At the GLLB-SC level, ordered MoSe0.25Te1.75 in P3m1, no. 156 (biaxially strained by -3.6% in the (0001) plane) shows a harmonic mean of the directional hole effective masses of 0.814 m_e. At the HSE06+D3 level, C3H9ClPb in P21/m, no. 11 (under 4 GPa) (remark: doubtful) shows a harmonic mean of the directional hole effective masses of 1.631 m_e. According to r²SCAN+rVV10, CsLaSn2O6 in P4/mmm, no. 123 (uniaxial [001] strain of -1.5%, laterally clamped) has a harmonic mean of the directional hole effective masses of 1.949 m_e. At the LDA level, Cs2Sn2O5 in C2/m, no. 12 (remark: doubtful) shows a harmonic mean of the directional hole effective masses of 5.186 m_e. According to PBEsol, Li2CdSiSe3Te in Cm, no. 8 (remark: doubtful) has a harmonic mean of the directional hole effective masses of 0.914 m_e. According to r2SCAN, Ge3Si in C2/m has a harmonic mean of the directional hole effective masses of 0.113 m_e. At the revTPSS level, RbPbIBr2 in Cmc21 (remark: doubtful) shows a harmonic mean of the directional hole effective masses of 0.855 m_e. At the TASK level, BaLuO6I in P312, no. 149 (remark: doubtful) shows a harmonic mean of the directional hole effective masses of 6.172 m_e. At the r2SCAN level, Ti2RuNiBi2 in I-42d, no. 122 shows a harmonic mean of the directional hole effective masses of 0.654 m_e, a VRH shear modulus G of 51.76 GPa, an E_VRH of 137.1 GPa, a stiffness matrix element C11 of 209.7 GPa and a stiffness matrix element C12 of 90.79 GPa. According to SOGGA, C22H10Cl4N2 in P-1, no. 2 (under 4 GPa) (remark: doubtful) has a harmonic mean of the directional hole effective masses of 1.404 m_e. At the r²SCAN+D3(BJ) level, C3FN in P21/m (at 3 GPa) shows a harmonic mean of the directional hole effective masses of 2.410 m_e. According to PBEsol, In4Ta2O11 in P-1, no. 2 (keeping the Bi4Ta2O11 lattice) (remark: doubtful) has a harmonic mean of the directional hole effective masses of 3.716 m_e. According to vdW-DF-cx, LaFBr2 in R3m, no. 160 has a harmonic mean of the directional hole effective masses of 0.885 m_e. According to PBEsol, CsAgAu2Se2 in C2/m, no. 12 (biaxially strained by +0.8% in the (001) plane) has a harmonic mean of the directional hole effective masses of 0.419 m_e, a strain energy per atom of 0.246 meV/atom and an avg. in-plane stress (+ = tension) of 0.152 GPa. According to r²SCAN+D3(BJ), Cd3Hg5O8 in P1 (at 2 GPa) (remark: doubtful) has a harmonic mean of the directional hole effective masses of 1.350 m_e. According to r2SCAN, NaGaCr2O8 in C2/m, no. 12 (biaxially strained by +1.2% in the (100) plane) (remark: doubtful) has a harmonic mean of the directional hole effective masses of 2.114 m_e. At the LDA level, C16H4F6P2S2 in P-1, no. 2 shows a harmonic mean of the directional hole effective masses of 2.924 m_e. At the PBEsol level, W4Se5O3 in Cm shows a harmonic mean of the directional hole effective masses of 0.740 m_e. At the r2SCAN level, Cd3Hg2S5 in Imm2 shows a harmonic mean of the directional hole effective masses of 0.244 m_e. At the GLLB-SC level, CaNaAuGeS4 in C2, no. 5 (biaxially strained by -4.5% in the (010) plane) shows a harmonic mean of the directional hole effective masses of 0.922 m_e. According to optB88-vdW, C5H13Cl3N2Cd in P21, no. 4 (remark: doubtful) has a harmonic mean of the directional hole effective masses of 3.464 m_e. At the HLE16 level, LiScRhSb in F-43m, no. 216 shows a harmonic mean of the directional hole effective masses of 0.377 m_e. At the mTASK level, ordered Mg0.75Cd0.25O in Cmmm, no. 65 (remark: doubtful) shows a harmonic mean of the directional hole effective masses of 1.030 m_e. At the SCAN+rVV10 level, SrRuO3 in P21/m, no. 11 shows a harmonic mean of the directional hole effective masses of 0.937 m_e.